Calculated properties

According to PET-OMat-S (machine-learned potential), FeLuSi (P4/nmm) has a Θ_D (elastic) of 330.0 K.
According to HLE16, Ba2AgAuTe2F2 (P-4m2) has a CBM effective mass of 0.45 m_0.
According to r2SCAN+SOC, Cu3Ga (Fm-3m) has a calculated band gap of 0.00 eV.
At the rVV10 level, CCuNO (Cmcm) shows a CBM effective mass of 0.60 m_0.
According to PET-OMAD-S (machine-learned potential), ordered InSbSe₁.₅Te₁.₅ (P2/m) (remark: doubtful: it includes the strain energy of another functional's geometry) has a formation energy from the elements of -0.26 eV atom⁻¹.
According to HSE06, Ag₃As₂O₈Sc (C2/m) ((100) biaxial strain, ε = +0.8%) (remark: doubtful) has a hole eff. mass (directional harmonic avg.) of 3.681 m_0.
According to LDA, Br₆TiZn (R-3) (remark: doubtful: it includes the strain energy of another functional's geometry) has a formation energy from the elements of -1.28 eV atom⁻¹.
At the PBEsol level, Co₂Fe₅Ni (Cmm2) (under uniaxial strain of +2% in the [100] direction) shows a lattice parameter along the a axis of 2.866 Å, a cell parameter along the b axis of 3.892 Å, a c-axis lattice parameter of 15.61 Å, a calculated density of 8.693 g/cm^3, an average distance from each atom to its closest neighbor of 2.410 Å and a shortest Fe–neighbor distance in the first coordination shell of 2.408 Å.
According to HSE06, Cr₂MnSe₆Sn (R3) (remark: doubtful: it includes the strain energy of another functional's geometry) has a formation energy from the elements of -0.68 eV atom⁻¹.
At the HSE06 level, SrMoFeP2 (I-4m2) (remark: without LO-TO splitting) shows a highest Γ-point phonon frequency of 367 1/cm.
According to PET-OMat-S (machine-learned potential), AgLi₃Ni₄Sc₈ (I4/mmm) has a G_VRH of 31.09 GPa, a Hill-averaged Young's modulus of 79.52 GPa, a c11 of 119.0 GPa, a c12 of 48.44 GPa, a c13 of 39.38 GPa and a c33 of 69.83 GPa.
At the HSE06+D3 level, F₄Si (C2/c) (+2% biaxial (001) strain at constant perpendicular cell length) shows a calculated band gap of 10.25 eV.